Calculations on substitutional W on the Zr site (WZr) in ordered Hf₀.₅Zr₀.₅O₂ in P-1 (ordered phase of the alloy) with hybrid DFT (HSE06) yield a distance from the W atom to its nearest neighbour, O (charge -1) of 2.04 Å and a displacement of the W atom from the lattice site (charge -1) of 0.11 Å.